Ga₃Al₃P₄As₂ [Cm], neutral Al vacancy defect (next to 3 As and 1 P), 36-atom cell, from the pure elements / HSE (remark: doubtful: it includes the strain energy of another functional's geometry) / formation energy: 5.13 eV
Sc2In4TeS7 [Pm] / DFT-LDA (remark: doubtful: it includes the strain energy of another functional's geometry) / alloy formation enthalpy from the R3̄m parent compounds ScIn₂Te₄ and ScIn₂S₄: 3.032 meV/atom